hybrid DFT (HSE06) run on Ti₂MnIr₂NiAl₂ (P4̄m2, #115) finished: ΔEf = -0.78 eV/atom
DFT (PBEsol) run on Ti6W5Ru (Immm) finished: calculated Eg = 0.00 eV
DFT (PBEsol) run on Na₄Cu₂PSb (Amm2, #38) finished: ΔEf = -0.30 eV/atom
PET-OMat-S (machine-learned potential) run on cadmium mercury selenide (Cd₅Hg₂Se₇) (R3m, #160) finished: cell volume per atom = 30.2 Å³ per atom